DFT results

silicon nitride imide in Cmc2$_{1}$, no. 36 by DD-RSH-CAM => calculated excess of the least direct gap over the band gap by DD-RSH-CAM 0.21 eV